Crystal & Symmetry & Case & Functional & Calculated band gap [eV] & experiment \\
\hline
CuIn5S4Se4 & P-42m & - & DD-r2SCANH & 1.33 & CuIn5S4Se4 (phase not stated): band gap 1.3 eV (film, spray-pyrolysed) \\
tetrarooseveltite (BiAsO$_4$) & - & -1.5% biaxial (110) strain at constant perpendicular cell length & HSE06 hybrid DFT & 4.44 & - \\